First-principles data

NaCu2VO4 in C2/c, #15, (10-1) facet
functional: r2SCAN meta-GGA
surface energy γ: 0.40 J m-2